First-principles data

| crystal | symmetry | method | remark | result |
|---|---|---|---|---|
| HgILaO6 | P312 | PBEsol | - | elastic constant C13 81.52 GPa; elastic constant C33 126.7 GPa; elastic constant C44 43.60 GPa; VRH Poisson's ratio 0.367; polycrystalline longitudinal sound velocity 4.800 km/s; polycrystalline shear wave velocity 2.203 km/s |
| Co2Ga3Ti3 | P-62m | r2SCAN | - | DOS within ~0.2 eV of E_F 0.454 states/eV per atom |
| strontium triarsenide | C2/m | rev-vdW-DF2 | doubtful: it includes the strain energy of another functional's geometry | E_form -0.57 eV/atom |
| Nb2SnTi | Ama2 | PBEsol | - | E_form -0.26 eV/atom |
| CaGeIr2Si | I4mm | HSE12s | - | lowest zone-center optical phonon frequency (negative if imaginary) 129.5 cm⁻¹ |
| Hg5Se3Te2 | Imm2 | PBEsol | - | E_form -0.18 eV/atom |
| L12 TiAl3 | Pm-3m | PET-OMAD-S (machine-learned potential) | without LO-TO splitting | highest phonon wavenumber at q = 0 (without LO–TO splitting) 337 cm⁻¹ |
| CSiTi2 | Imm2 | HSE03 | - | mean atomic volume 12.1 A^3/atom |
| AgC2SbTi4 | P-6m2 | vdW-DF2 | - | mean atomic volume 15.7 A^3/atom |
| MgZrRhZn | F-43m | HSE06 | - | calculated bandgap 0.00 eV |
| Ir2PdZn3 | Cmmm | r2SCAN | - | lattice parameter along the a axis 4.230 Å; unit-cell edge length b 12.69 Å; cell length c 3.043 Å; volumetric mass density 13.97 g/cm3; average nearest-neighbour interatomic distance 2.597 Å |
| LuN2O4Ti2Y | C2 | TM | - | calculated bandgap 1.52 eV |